* gaseous PH2(SH), name: (sulfanyl)phosphine: ωB97M-V//ωB97X-D3(BJ) P 3p character of the added electron's orbital in the geometry-optimised anion 58 %, S 3p character of the added electron's orbital in the geometry-optimised anion 36 %, excess-electron orbital RMS radius (optimised anion) 2.3 Å
* gaseous PH(SiH3), name: hydrido(silyl)phosphorus: ωB97M-V//ωB97X-D3(BJ) P 3p character of the added electron's orbital in the geometry-optimised anion 89 %, H 1s character of the added electron's orbital in the geometry-optimised anion 7 %, excess-electron orbital RMS radius (optimised anion) 1.8 Å